α-cristobalite SiO2(101) with a single-silanol surface concentration of 4.9 × 10¹⁴ cm⁻², reaction O-Ge(OEt)3* + NH3 → O-Ge(NH2)(OEt)2* + EtOH (co-reactant's ligand exchange; following O-H* + Ge(OEt)4 → O-Ge(OEt)3* + EtOH; the grafted Ge is bonded to one O of the surface), A_cell = 1.63 nm² / transition-state theory on RPBE//r²SCAN+rVV10 (remark: r2SCAN+rVV10 missed its lab check on barriers; a higher saddle may lie on the way) / log10 of the rate constant of crossing the barrier in s⁻¹ (from the adsorbed state, 300 °C): 2.8 / log10 of the rate constant of crossing the barrier in s⁻¹ (from the adsorbed state, 400 °C): 4.0